First-principles data

According to PET-MAD-S 1.6 (machine-learned potential), AlGa$_2$As$_2$Sb in #119 (under biaxial strain of +0.5% in the (001) plane) has an E(ε) − E(0) of 0.382 meV atom⁻¹ and an average of the two in-plane principal stresses (tension taken as positive) of 0.492 GPa.
At the PET-OMat-S (machine-learned potential) level, Zr2Fe in I4/mcm (+2.25% shear strain between [001] and [110]) shows an E(ε) − E(0) of 0.551 meV atom⁻¹ and a shear stress σ$_s$ of 0.399 GPa.
According to DFT (PBE), ordered In$_{0.5}$Ga$_{0.5}$Te in #23 (under biaxial strain of +0.8% in the (001) plane) has an E(ε) − E(0) of 0.522 meV atom⁻¹ and an average of the two in-plane principal stresses (tension taken as positive) of 0.354 GPa.
According to DFT-LDA, a sheet of Zr2Se3S3 (+1% biaxial strain in its plane) has an E(ε) − E(0) of 1.626 meV atom⁻¹ and a mean in-plane stress (σ$_{xx}$ + σ$_{yy}$)/2 (negative in compression) of 1.164 N/m.
At the PET-OMat-S (machine-learned potential) level, HfMg$_2$SiO$_6$ in #146 (-1.2% axial strain in the [0001] direction) shows an E(ε) − E(0) of 0.900 meV atom⁻¹ and a σ (uniaxial, tension positive) of -2.327 GPa.
At the MACE-MPA-0 (machine-learned potential) level, Ni$_3$Pd$_3$FeMn in #99 (under biaxial strain of -1% in the (001) plane) shows an E(ε) − E(0) of 1.447 meV atom⁻¹ and an average of the two in-plane principal stresses (tension taken as positive) of -1.827 GPa.
According to DFT (PBE), alpha-quartz silica in #154 (under biaxial strain of -1% in the (0001) plane) has an E(ε) − E(0) of 0.984 meV atom⁻¹ and an average of the two in-plane principal stresses (tension taken as positive) of -0.793 GPa.
According to DFT (PBE), ScGaN2 in P3m1 (-2% biaxial strain in the (11-20) plane) has an E(ε) − E(0) of 7.507 meV atom⁻¹ and an average of the two in-plane principal stresses (tension taken as positive) of -4.318 GPa.
At the PET-MAD-S 1.6 (machine-learned potential) level, Ti2ZrMoC4 in C2/m (-1.5% biaxial strain in the (001) plane, other dimensions held) shows an E(ε) − E(0) of 9.971 meV atom⁻¹ and an average of the two in-plane principal stresses (tension taken as positive) of -10.15 GPa.
At the CHGNet 0.3.0 (machine-learned potential) level, lithium iron(III) pyrophosphate (LiFeP$_2$O$_7$) in #4 (under biaxial strain of +1.5% in the (001) plane) shows an E(ε) − E(0) of 1.352 meV atom⁻¹ and an average of the two in-plane principal stresses (tension taken as positive) of 1.192 GPa.
According to DFT (PBEsol), YBiSbO4Br in I4/mmm (+0.75% biaxial strain in the (001) plane) has an E(ε) − E(0) of 1.405 meV atom⁻¹ and an average of the two in-plane principal stresses (tension taken as positive) of 1.828 GPa.
At the MEAM (force field) level, wurtzite AlN in P63mc (-0.75% biaxial strain in the (0001) plane) shows an E(ε) − E(0) of 1.339 meV atom⁻¹ and an average of the two in-plane principal stresses (tension taken as positive) of -2.776 GPa.
According to PET-OMat-S (machine-learned potential), NiW in Pmm2 (-1% biaxial strain in the (001) plane) has an E(ε) − E(0) of 2.851 meV atom⁻¹ and an average of the two in-plane principal stresses (tension taken as positive) of -3.387 GPa.
According to LAK, GaAl3N4 in P3m1 (+0.8% uniaxial strain along [0001]) has an E(ε) − E(0) of 0.771 meV atom⁻¹ and a σ (uniaxial, tension positive) of 3.115 GPa.
According to PET-OMat-S (machine-learned potential), Pd$_6$AlBBi in #174 (-2.4% axial strain in the [0001] direction) has an E(ε) − E(0) of 2.053 meV atom⁻¹ and a σ (uniaxial, tension positive) of -1.855 GPa.
At the DFT (PBEsol) level, Sc5InN6 in C2/m (-1% biaxial strain in the (100) plane) shows an E(ε) − E(0) of 3.439 meV atom⁻¹ and an average of the two in-plane principal stresses (tension taken as positive) of -4.675 GPa.
At the DFT (PBE) level, ordered CdS$_{0.4}$Se$_{0.2}$Te$_{0.4}$ in #119 (uniaxial ε_[001] = +2.4%, ε$_⊥$ = 0) shows an E(ε) − E(0) of 2.766 meV atom⁻¹ and a σ (uniaxial, tension positive) of 1.230 GPa.
According to SevenNet-0 (machine-learned potential), CoPd in #164 (under biaxial strain of -2% in the (0001) plane) (remark: not the ground state) has an E(ε) − E(0) of 12.32 meV atom⁻¹ and an average of the two in-plane principal stresses (tension taken as positive) of -7.670 GPa.
According to PET-OMat-S (machine-learned potential), ordered NiGe$_{0.25}$Si$_{0.75}$ in #146 (+3% (10-10) biaxial strain, out-of-plane dimension fixed) has an E(ε) − E(0) of 21.02 meV atom⁻¹ and an average of the two in-plane principal stresses (tension taken as positive) of 8.648 GPa.
At the Tersoff (force field) level, SiC in Amm2 (+1% biaxial strain in the (001) plane) shows an E(ε) − E(0) of 2.483 meV atom⁻¹ and an average of the two in-plane principal stresses (tension taken as positive) of 3.657 GPa.
According to EAM (force field), hcp ruthenium (+1.5% (10-10) biaxial strain, out-of-plane dimension fixed) has an E(ε) − E(0) of 5.980 meV atom⁻¹ and an average of the two in-plane principal stresses (tension taken as positive) of 3.869 GPa.
According to SevenNet-l3i5 (machine-learned potential), hafnium oxide (HfO$_2$) in #137 (under biaxial strain of -0.8% in the (001) plane) has an E(ε) − E(0) of 2.532 meV atom⁻¹ and an average of the two in-plane principal stresses (tension taken as positive) of -4.532 GPa.
According to PET-MAD-S 1.6 (machine-learned potential), SnTiBa$_2$O$_6$ in #123 (+2.4% axial strain in the [001] direction) has an E(ε) − E(0) of 5.473 meV atom⁻¹ and a σ (uniaxial, tension positive) of 5.219 GPa.
According to SevenNet-0 (machine-learned potential), ordered CuGa$_{0.5}$Al$_{0.5}$O$_2$ in #164 (-0.5% axial strain in the [11-20] direction) has an E(ε) − E(0) of 0.167 meV atom⁻¹ and a σ (uniaxial, tension positive) of -0.998 GPa.